DFT results

Within r2SCAN+rVV10, amorphous Hf80Mg12Sr8 oxynitride with 6% N (remark: a learned potential made the glass) is found to have a site-averaged Hf Born charge of 4.84 e, a site-averaged Mg Born charge of 2.19 e, a site-averaged N Born charge of -3.04 e, a site-averaged O Born charge of -2.46 e and a site-averaged Sr Born charge of 2.65 e.
Within r2SCAN+rVV10, glassy 87.6SiO2·6.7P2O5·5.6La2O3 (remark: a learned potential made the glass) is found to have a site-averaged La Born charge of 3.78 e, a site-averaged O Born charge of -1.67 e, a site-averaged P Born charge of 3.45 e and a site-averaged Si Born charge of 3.26 e.
glassy Ag20Si24S56 was studied in r2SCAN+rVV10 (remark: a learned potential made the glass), where its site-averaged Ag Born charge equals 1.00 e, its site-averaged S Born charge equals -1.51 e and its site-averaged Si Born charge equals 2.69 e.
amorphous Si26As14Te48S12 was studied in r2SCAN+rVV10 (remark: a learned potential made the glass), where its site-averaged As Born charge equals 0.12 e, its site-averaged S Born charge equals -1.74 e, its site-averaged Si Born charge equals 2.02 e and its site-averaged Te Born charge equals -0.71 e.